Computed values

BrCu2Te (space group P4mm, No. 99) by r²SCAN+rVV10 -> absorptive part of the interband relative permittivity at 3 eV 1.5, absorptive part of the interband relative permittivity at 5 eV 5.4